formula & symmetry & system & theory & ionization potential [eV] \\
\hline
TiSnS3 & Pnma & (100) surface, ending in Sn over S, S, Ti and S, from the bulk band edges & HSE06 & 4.88 \\
ordered Ba0.5Sr0.5Nb2O6 & P4/mmm, tetragonal & (001) face, terminated by a half-occupied layer of BaO2 over Nb2O4, from the bulk band edges & HSE06 & 6.24 \\
VSnO4 & Cmmm, orthorhombic & (010) face, terminated by O over SnVO2, from the bulk band edges & r2SCAN+U & 6.33 \\
Bi2NiTiO6 & R3 & (11-20) surface, ending in 2 O over O, from the bulk band edges & HSE06 & 7.24 \\